Compound, Symmetry, Functional, Density of states within about 0.4 eV of the Fermi energy [states/eV per atom]
CrB-type YGe, -, r²SCAN-L, 0.503
tetragonal Co3Ta, "I4/mmm, no. 139", MGGAC, 0.935